Calculated properties

We ran r2SCAN+rVV10 on Cu$_{5}$AlO$_{3}$S [No. 1] and found that its energy of formation is -1.09 eV per atom.

We ran r2SCAN+rVV10 on MgNiGe$_{3}$As$_{4}$ [No. 2] and found that its energy of formation is -0.20 eV per atom.

We ran r2SCAN+U on CaMn$_{2}$GeN$_{4}$ [No. 121] and found that its energy of formation is -0.51 eV per atom.

When Sr$_{3}$SnOSe$_{4}$ [No. 108] (NM calculation) is calculated with r2SCAN, the energy of formation is -1.91 eV per atom.

When CaLa2ZrSe6 [P21/c] is calculated with r2SCAN, the energy of formation is -2.09 eV per atom.

We ran r2SCAN+rVV10 on AuWSe$_{3}$ [No. 2] and found that its energy of formation is -0.34 eV per atom.

We ran r2SCAN on ordered MnSn$_{0.5}$Ge$_{0.5}$ [No. 2] and found that its energy of formation is -0.07 eV per atom.

When GdTiO$_{3}$ [No. 62] is calculated with r2SCAN+U, the energy of formation is -3.55 eV per atom.

We ran r2SCAN on YScF6 [P21/m] and found that its energy of formation is -4.33 eV per atom.

We ran r2SCAN on RuIrO$_{3}$ [No. 10] and found that its energy of formation is -0.93 eV per atom.

When Ag$_{3}$ScGeO$_{5}$ [No. 166] is calculated with r2SCAN, the energy of formation is -1.41 eV per atom.

When NaFeO2 [R32] is calculated with r2SCAN, the energy of formation is -1.70 eV per atom. In the lab, NaFeO2 (phase not stated) shows a formation enthalpy of -706.1 kJ/mol (298.15 K).